Crystal  Symmetry  Method  E$_f$ [eV/atom]
ScNbN2  P63/mmc  r²SCAN+rVV10  -1.96